Computed values

RPBE//rev-vdW-DF2 gives the reaction cyclo[CH2CH2CHCHCH]* → CpH* + H* on Ni-terminated δ-Ni2Si(100) (axes b < a < c) a transition-state energy relative to the adsorbed reactant of 0.24 eV.